Simulation summary

Task: estimate the LDA on r2SCAN+rVV10 geometries result for a metal-ferroelectric-metal stack of (111)-oriented Pca2_1 Hf0.5Zr0.5O2 and Pt(111) electrodes at zero bias (6 cation planes thick, ordered alloy, fcc Pt strained to fit the film, abrupt single-domain model, polarization counted from cubic fluorite, with 1 O removed for each outermost cation at its top interface) (remark: not checked against measurements; an electrode reconstructed).
Answer: difference in electron barrier height averaged over both contacts (upward minus downward polarisation) -0.28 eV and excess energy of the P↑ state over the P↓ state 0.70 J/m²

Q: What does r2SCAN+rVV10 give for (0001)-oriented wurtzite Al0.67Sc0.33N between short-circuited titanium-terminated TiN(111) electrodes (8 cation planes thick, ordered alloy with zigzag chains of the rarer cation, rock-salt TiN strained to fit the film, single domain, with Y in place of all the outermost cations at its top interface) (remark: not checked against measurements; the electrode is strained by up to 5.6%; an interface reacted; carriers spilled into the film in r2SCAN+rVV10, so barriers and fields reflect a pinned band edge, not the interface)?
A: The difference in electron barrier height averaged over both contacts (upward minus downward polarisation) is 0.32 eV and the bias VTE on the top electrode for degenerate ±P states (linear approximation) is -0.19 V.

Task: estimate the RPBE on r2SCAN+rVV10 geometries result for the short-circuited TiN(111)/Pca2_1-HfO2(001)/TiN(111) heterostructure with each electrode terminated by its Ti plane (8 cation planes thick, rock-salt TiN strained to fit the film, abrupt single-domain model, polarization counted from cubic fluorite, with 1/2 O removed and 1/2 N added for each outermost cation at its top interface) (remark: not checked against measurements; a band edge is near the Fermi level in r2SCAN+rVV10, so carriers may spill into the film; electrons in the film probably pin an interface's barrier).
Answer: difference in electron barrier height averaged over both contacts (upward minus downward polarisation) -0.72 eV

Task: estimate the PBEsol on r2SCAN+rVV10 geometries result for a metal-ferroelectric-metal stack of (111)-oriented Pca2_1 Hf0.5Zr0.5O2 and Rh(111) electrodes at zero bias (6 cation planes thick, ordered alloy, fcc Rh strained to fit the film, abrupt single-domain model, polarization counted from cubic fluorite, with 1/2 F added for each outermost cation at its top interface) (remark: not checked against measurements; rough, as the potential in the film isn't linear).
Answer: difference in electron barrier height averaged over both contacts (upward minus downward polarisation) 0.19 eV

Q: What does PBEsol on r2SCAN+rVV10 geometries give for a shorted capacitor of polar (Pca21) Hf0.5Zr0.5O2 (001) between N-ended TiN(111) electrodes (8 cation planes thick, ordered alloy, rock-salt TiN strained to fit the film, abrupt single-domain model, polarization counted from cubic fluorite, with 1 O added for each outermost cation at its top interface) (remark: not checked against measurements; an electrode reconstructed; sensitive to spin)?
A: The difference in electron barrier height averaged over both contacts (upward minus downward polarisation) is -1.72 eV.

Task: estimate the PBEsol on r2SCAN+rVV10 geometries result for the W/o-ZrO2/W stack in short circuit ((001)-oriented Pca2_1 film, (110)-oriented metal) (8 cation planes thick, bcc W strained to fit the film, abrupt single-domain model, polarization counted from cubic fluorite, with 1/2 O added for each outermost cation at its top interface) (remark: not checked against measurements).
Answer: difference in electron barrier height averaged over both contacts (upward minus downward polarisation) -0.28 eV and excess energy of the P↑ state over the P↓ state -0.06 J/m²

Q: What does PBEsol on r2SCAN+rVV10 geometries give for a shorted MIM capacitor with a wurtzite Al0.67Sc0.33N(0001) dielectric and Mo(110) electrodes (8 cation planes thick, ordered alloy with zigzag chains of the rarer cation, bcc Mo strained to fit the film, abrupt single-domain model, with 1/3 N removed for each outermost cation at its top interface) (remark: not checked against measurements)?
A: The difference in electron barrier height averaged over both contacts (upward minus downward polarisation) is -0.09 eV and the excess energy of the P↑ state over the P↓ state is 0.38 J/m².

Q: What does r2SCAN+rVV10 give for a shorted capacitor of wurtzite Al0.67Sc0.33N (0001) between Pt(111) electrodes (8 cation planes thick, ordered alloy with zigzag chains of the rarer cation, fcc Pt strained to fit the film, abrupt single-domain model, with Ga in place of all the outermost cations at its top interface) (remark: not checked against measurements)?
A: The difference in electron barrier height averaged over both contacts (upward minus downward polarisation) is 0.12 eV, the excess energy of the P↑ state over the P↓ state is -0.62 J/m² and the bias VTE on the top electrode for degenerate ±P states (linear approximation) is 0.28 V.

Task: estimate the LDA on r2SCAN+rVV10 geometries result for a shorted capacitor of tetragonal (P4mm) PbZr0.5Ti0.5O3 (001) between Pd(001) electrodes (16 cation planes thick, ending in (Zr,Ti)O2 below and PbO above, ordered alloy, fcc Pd strained to fit the film, single domain) (remark: not checked against measurements; sensitive to the k-mesh; sensitive to spin; an interface reacted).
Answer: difference in electron barrier height averaged over both contacts (upward minus downward polarisation) 0.69 eV

Task: estimate the PBEsol on r2SCAN+rVV10 geometries result for a shorted capacitor of polar (Pca21) ZrO2 (111) between Ru(0001) electrodes (6 cation planes thick, hcp Ru strained to fit the film, abrupt single-domain model, polarization counted from cubic fluorite, with 1/2 O added for each outermost cation at its top interface) (remark: not checked against measurements).
Answer: difference in electron barrier height averaged over both contacts (upward minus downward polarisation) -0.04 eV and excess energy of the P↑ state over the P↓ state -0.53 J/m²

Task: estimate the PBEsol on r2SCAN+rVV10 geometries result for the Mo/o-HfO2/Mo stack in short circuit ((001)-oriented Pca2_1 film, (110)-oriented metal) (8 cation planes thick, bcc Mo strained to fit the film, abrupt single-domain model, polarization counted from cubic fluorite, with 1/2 O removed for each outermost cation at its top interface) (remark: not checked against measurements).
Answer: difference in electron barrier height averaged over both contacts (upward minus downward polarisation) -0.64 eV and excess energy of the P↑ state over the P↓ state 0.24 J/m²

Q: What does RPBE on r2SCAN+rVV10 geometries give for the Mo/o-Hf0.5Zr0.5O2/Mo stack in short circuit ((001)-oriented Pca2_1 film, (110)-oriented metal) (8 cation planes thick, ordered alloy, bcc Mo strained to fit the film, abrupt single-domain model, polarization counted from cubic fluorite, with W in place of all the outermost cations and 1 O added for each outermost cation at its top interface) (remark: not checked against measurements)?
A: The difference in electron barrier height averaged over both contacts (upward minus downward polarisation) is -0.33 eV.